Computed values

bare Rh(111), surface Rh atom (bonded to 9 Rh, and to Cl of the adsorbate; level with the adsorbate-free surface's top heavy atom; one of 3 alike) beside the adsorbed product of the step TiCl4 → TiCl3* + Cl*, coverage 1.01 per nm²; r²SCAN ΔSCF on r²SCAN+rVV10 geometries (remark: its lab check passed, but had no case like this; the product may have lower forms); E_B(Rh 3d5/2) (E_F = 0, calibrated to one experimental line) 306.91 eV; rhodium 3d5/2 core-electron binding energy shift (ΔCEBE) from the same level in the substrate -0.31 eV; Rh 3d5/2 core-level shift excluding final-state screening, relative to the same line of the substrate -0.38 eV; final-state relaxation term in BE(Rh 3d5/2) − BE(substrate Rh 3d5/2) 0.07 eV